Task: estimate the rev-vdW-DF2 result for the reaction MoO2Br2* + Si* → MoO2Br* + SiBr* on Si-terminated hexagonal MoSi2(10-11).
Answer: Mo–Br distance in the transition state, breaking bond 2.79 Å, dTS(Br-Si), forming bond 2.59 Å, magnitude of the imaginary vibrational wavenumber at the saddle point, slab kept rigid 24 cm⁻¹, net Bader charge of the adsorbate at the transition state -1.98 e and ZPE correction to the forward barrier -0.01 eV

Q: What does rev-vdW-DF2 give for the reaction MoOBr2* → MoOBr* + Br* on Si-terminated Mo3Si(110)?
A: The Mo–Br distance in the transition state, breaking bond is 4.08 Å, the magnitude of the imaginary vibrational wavenumber at the saddle point, slab kept rigid is 33 cm⁻¹, the net Bader charge of the adsorbate at the transition state is -1.44 e and the ZPE correction to the forward barrier is -0.01 eV.